The 119Sn Mössbauer spectrum of Sn2SbO6 (space group P42/mnm) was studied in r²SCAN, where its isomer shift against CaSnO3 or SnO2 (Sn) equals 0.39 mm/s, its quadrupole splitting (Sn) equals -0.53 mm/s, its field gradient Vzz (Sn) equals 6.17 ×10²¹ V/m² and its field gradient's asymmetry (Sn) equals 0.50. Within r²SCAN, the 119Sn Mössbauer parameters of SnIrS (space group P21/c) is found to have an isomer shift against CaSnO3 or SnO2 (Sn) of 1.99 mm/s, a quadrupole splitting (Sn) of 2.73 mm/s, a field gradient Vzz (Sn) of -32.7 ×10²¹ V/m² and a field gradient's asymmetry (Sn) of 0.20. Within r²SCAN, the 119Sn Mössbauer spectrum of ScCd2Sn (space group P4/mmm) is found to have an isomer shift against CaSnO3 or SnO2 (Sn) of 2.02 mm/s, a quadrupole splitting (Sn) of -1.79 mm/s, a field gradient Vzz (Sn) of 21.6 ×10²¹ V/m² and a field gradient's asymmetry (Sn) of 0.00. The 119Sn Mössbauer parameters of La2YSn2 (space group P4/mbm) was studied in r²SCAN, where its isomer shift against CaSnO3 or SnO2 (Sn) equals 1.85 mm/s, its quadrupole splitting (Sn) equals -1.32 mm/s, its field gradient Vzz (Sn) equals 15.9 ×10²¹ V/m² and its field gradient's asymmetry (Sn) equals 0.05. Within r²SCAN, the 119Sn Mössbauer spectrum of Mg5In6Sn (space group Immm) is found to have an isomer shift against CaSnO3 or SnO2 (Sn) of 2.70 mm/s, a quadrupole splitting (Sn) of -0.58 mm/s, a field gradient Vzz (Sn) of 6.86 ×10²¹ V/m² and a field gradient's asymmetry (Sn) of 0.36. Within r²SCAN, the 119Sn Mössbauer parameters of MgGa2Sn2 (space group P4/mbm) is found to have an isomer shift against CaSnO3 or SnO2 (Sn) of 2.70 mm/s, a quadrupole splitting (Sn) of 0.28 mm/s, a field gradient Vzz (Sn) of -3.24 ×10²¹ V/m² and a field gradient's asymmetry (Sn) of 0.38. Within r²SCAN, the 119Sn Mössbauer parameters of CaTiSn(PO4)3 (space group R3c) is found to have an isomer shift against CaSnO3 or SnO2 (Sn) of -0.27 mm/s, a quadrupole splitting (Sn) of -0.01 mm/s, a field gradient Vzz (Sn) of 0.12 ×10²¹ V/m² and a field gradient's asymmetry (Sn) of 0.00. Within r²SCAN, the 119Sn Mössbauer parameters of Ca6Sn2O (space group P-3m1) is found to have an isomer shift against CaSnO3 or SnO2 (Sn) of 1.71 mm/s, a quadrupole splitting (Sn) of -0.31 mm/s, a field gradient Vzz (Sn) of 3.80 ×10²¹ V/m² and a field gradient's asymmetry (Sn) of 0.00.